DFT results

r2SCAN+rVV10 predicts that MoCl5 adsorbed on a full inhibitor layer of benzotriazole (bound by benzotriazole + OH* → C6H4N3* + H2O; 3.6 per nm²), less one molecule per cell, on a-Al₂O₃ (7.2 OH/nm²) (1.11 nm² cell) (remark: one patch of a glass that a learned potential made; the slab has a lower form) has a shortest chlorine–hydrogen distance, from the molecule to the surface of 2.46 Å, a minimum Mo(molecule)–N(inhibitor) distance of 2.20 Å, a Mo height of the precursor above the pristine layer's top heavy atom of 0.2 Å and a net Bader charge on the adsorbed molecule of -0.23 e.
r2SCAN+rVV10 gives TiCl4 adsorbed on a full inhibitor layer of acetic acid (bound by AcOH + NH2* → C2H3O2* + NH3; 4.3 per nm²) on a-Si₃N₄ with an areal density of 4.3 per nm² for NH₂ and 4.3 per nm² for NH (1.16 nm² cell) (remark: one patch of a glass that a learned potential made; the slab has a lower form) a shortest chlorine–hydrogen distance, from the molecule to the surface of 2.36 Å, a shortest titanium–nitrogen distance, from the molecule to the surface of 2.29 Å, a minimum Ti(molecule)–O(inhibitor) distance of 2.07 Å, a Ti height of the precursor above the pristine layer's top heavy atom of -0.6 Å and a net Bader charge on the adsorbed molecule of -0.16 e.